Task: estimate the result of a mean-field microkinetic model on RPBE//rev-vdW-DF2 (worse than guessing on published processes) for thermal (non-plasma) ALD of TiSi₂ on the Si/Ti-terminated C54-TiSi₂(131) surface (lattice axes a < b < c), TiBr₄ first, then SiH₂Cl₂ (doses: 10 Pa for 2 s then 100 Pa for 10 s, with 5 s purges) (remark: this model missed its lab check; some by-products' volatility is assumed; saturation is unsure, as dense layers rebuild the surface; self-limited growth).
Answer: net Si growth per cycle (300 °C) 0.31 atoms/nm² and net Ti growth per cycle (300 °C) 0.16 atoms/nm²

Q: What does a mean-field microkinetic model on RPBE//rev-vdW-DF2 (worse than guessing on published processes) give for thermally activated (plasma-free) ALD of Ti₅Si₃ on Ti₅Si₃(0001) exposing both Si and Ti, half-cycles in the order Ti(C₆H₆)₂, SiH₃N(CH₃)₂ (doses: 10 Pa for 2 s then 100 Pa for 10 s, with 5 s purges) (remark: this model missed its lab check; growth from the precursor alone may be false; the model has no sink for the precursor's carbon, so any that stays limits growth; no growth of Ti5Si3; that may be false, as this functional puts deposition too far uphill; not yet steady)?
A: The net Si growth per cycle (200 °C) is 0.022 atoms/nm² and the net Ti growth per cycle (200 °C) is 0.00 atoms/nm².

Q: What does a mean-field microkinetic model on r2SCAN+rVV10//rev-vdW-DF2 (worse than guessing on published processes) give for thermal ALD of ZrSi₂ onto the Si-terminated ZrSi₂(021) substrate (c < a < b axis convention) from Zr(N(CH₃)₂)4, then SiH₃N(CH₃)₂ (doses: 10 Pa for 2 s then 100 Pa for 10 s, with 5 s purges) (remark: this model missed its lab check; growth from the precursor alone may be false; the model has no sink for the precursor's carbon, so any that stays limits growth; no growth of ZrSi2, with solid ZrN favoured; that may be false, as this functional puts deposition too far uphill)?
A: The net Si growth per cycle (200 °C) is 0.092 atoms/nm² and the net Zr growth per cycle (200 °C) is 0.098 atoms/nm².

Task: estimate the result of a mean-field microkinetic model on optB88-vdW//rev-vdW-DF2 (worse than guessing on published processes) for thermal ALD of NiSi from sequential [Ni(iPr-amd)2] and then SiH₂Cl₂ pulses on mixed Ni/Si-terminated NiSi(111) (doses: 10 Pa for 2 s then 100 Pa for 10 s, with 5 s purges, iPr-amd: N,N'-diisopropylacetamidinate) (remark: this model missed its lab check; growth from the precursor alone may be false; the precursor already loosens a ligand as it lands; the model has no sink for the precursor's carbon, so any that stays limits growth; some by-products' volatility is assumed; no growth of NiSi, with solid C favoured; that may be false, as this functional puts deposition too far uphill; not yet steady).
Answer: net Si growth per cycle (400 °C) 0.037 atoms/nm²